Simulation summary

K3CeNp2S6 (C2/m) by r2SCAN+rVV10 shifted to the HSE06 gap -> RI (λ = 589 nm, ⊥ ab plane) 2.15, real part of the refractive index at 589 nm with the electric field 12° off the a axis 2.99, index of refraction at 12° to the b-axis for a wavelength of 589 nm 2.99
C5H12N2S (C2/c) by r2SCAN+rVV10 shifted to the HSE06 gap -> real part of the refractive index at 589 nm with the electric field 34° off the a axis 1.61, n at 589 nm along the indicatrix axis 28° from the crystallographic c axis 1.80, refractive index at 589 nm for light polarized along b 1.89
cotunnite (lead(II) chloride) by r2SCAN shifted to the HSE06 gap+SOC -> n (E ∥ a, λ = 589 nm) 2.31, refractive index at 589 nm for light polarized along b 2.35, index of refraction for c-polarized light (589 nm) 2.32; vs experiment: refractive index 2.199 (298 K), refractive index 2.199 (cotunnite, at 589 nm)
RuBi4Cl2 (I4/m) by r2SCAN+rVV10 shifted to the HSE06 gap -> n(E ⊥ c) at 589 nm 3.98, index of refraction for c-polarized light (589 nm) 4.27
LiAuI2 (R-3m) by r2SCAN+rVV10 shifted to the HSE06 gap -> n(E ⊥ c) at 589 nm 1.98, index of refraction for c-polarized light (589 nm) 2.50
Sn2OF2 (C2/m) by r2SCAN+rVV10 shifted to the HSE06 gap -> real part of the refractive index at 589 nm with the electric field 22° off the a axis 2.13, refractive index at 589 nm for light polarized along b 2.19, n at 589 nm along the indicatrix axis 29° from the crystallographic c axis 2.39
Ba2AgPuO6 (I4/m) by r2SCAN shifted to the HSE06 gap -> n(E ⊥ c) at 589 nm 2.83, index of refraction for c-polarized light (589 nm) 2.69
Ac2PuO6 (Pnnm) by r2SCAN shifted to the HSE06 gap -> n (E ∥ a, λ = 589 nm) 1.98, refractive index at 589 nm for light polarized along b 1.91, index of refraction for c-polarized light (589 nm) 1.93
K2Fe2O(BO3)2 (P321) by r2SCAN+U shifted to the HSE06 gap -> n(E ⊥ c) at 589 nm 1.71, index of refraction for c-polarized light (589 nm) 1.73
KTmCdBr6 (P-31c) by r2SCAN+rVV10 shifted to the HSE06 gap -> n(E ⊥ c) at 589 nm 1.86, index of refraction for c-polarized light (589 nm) 1.83
CuC2NH2Br (P-1) by r2SCAN+rVV10 shifted to the HSE06 gap -> real part of the refractive index at 589 nm with the electric field 4° off the a axis 1.93, n at 589 nm along the indicatrix axis 29° from the crystallographic c axis 2.24, index of refraction at 47° to the b-axis for a wavelength of 589 nm 2.50
K3PrTm2Se6 (C2/m) by r2SCAN+rVV10 shifted to the HSE06 gap -> RI (λ = 589 nm, ⊥ ab plane) 2.30, refractive index at 589 nm for light polarized along b 2.48, n (E ∥ a, λ = 589 nm) 2.48
Ba2ZnNpS5 (Cmc21) by r2SCAN+rVV10 shifted to the HSE06 gap -> n (E ∥ a, λ = 589 nm) 2.48, refractive index at 589 nm for light polarized along b 2.43, index of refraction for c-polarized light (589 nm) 2.33
C4H20I8N2O4Sb2 (P21/c) by r2SCAN+rVV10 shifted to the HSE06 gap -> n (E ∥ a, λ = 589 nm) 2.51, refractive index at 589 nm for light polarized along b 2.53, RI (λ = 589 nm, ⊥ ab plane) 2.56
RbYCl4 (C2/c) by r2SCAN+rVV10 shifted to the HSE06 gap -> n at 589 nm along the indicatrix axis 61° from the crystallographic c axis 1.66, refractive index at 589 nm for light polarized along b 1.69, real part of the refractive index at 589 nm with the electric field 26° off the a axis 1.70
K2AuTaS4 (Fddd) by r2SCAN+rVV10 shifted to the HSE06 gap -> n (E ∥ a, λ = 589 nm) 2.48, refractive index at 589 nm for light polarized along b 2.33, index of refraction for c-polarized light (589 nm) 2.27
Na4Ag2BiP (Amm2) by r2SCAN shifted to the HSE06 gap -> n (E ∥ a, λ = 589 nm) 3.26, refractive index at 589 nm for light polarized along b 3.42, index of refraction for c-polarized light (589 nm) 4.96
C2S (Ca2SiO4) (C2/c) by r2SCAN shifted to the HSE06 gap -> n at 589 nm along the indicatrix axis 7° from the crystallographic c axis 1.71, refractive index at 589 nm for light polarized along b 1.72, refractive index (589 nm, nearly ⊥ bc plane) 1.73; vs experiment: Ca2SiO4 (phase not stated): refractive index 1.724 (at 589 nm, in the basal plane, uniaxial positive form)
C11H11Br2N2Sb (P21/m) by r2SCAN+rVV10 shifted to the HSE06 gap -> n at 589 nm along the indicatrix axis 47° from the crystallographic c axis 1.70, real part of the refractive index at 589 nm with the electric field 40° off the a axis 2.07, refractive index at 589 nm for light polarized along b 2.29
Mg2FeV3O11 (P-1) by r2SCAN+U shifted to the HSE06 gap -> real part of the refractive index at 589 nm with the electric field 27° off the a axis 2.13, n at 589 nm along the indicatrix axis 37° from the crystallographic c axis 2.16, index of refraction at 6° to the b-axis for a wavelength of 589 nm 2.20
SrAg2TiF8 (P2/m) by r2SCAN shifted to the HSE06 gap -> real part of the refractive index at 589 nm with the electric field 29° off the a axis 1.64, refractive index at 589 nm for light polarized along b 1.66, n at 589 nm along the indicatrix axis 34° from the crystallographic c axis 1.71
C10H6ClNO (P21/c) by r2SCAN+rVV10 shifted to the HSE06 gap -> refractive index at 589 nm for light polarized along b 1.72, refractive index at 589 nm normal to the bc plane 1.95, index of refraction for c-polarized light (589 nm) 2.48
Ba2MgAsP (Cmc21) by r2SCAN+rVV10 shifted to the HSE06 gap -> n (E ∥ a, λ = 589 nm) 3.35, refractive index at 589 nm for light polarized along b 3.36, index of refraction for c-polarized light (589 nm) 3.47
Cs2Tl3AgF12 (R-3m) by r2SCAN shifted to the HSE06 gap -> n(E ⊥ c) at 589 nm 1.57, index of refraction for c-polarized light (589 nm) 1.63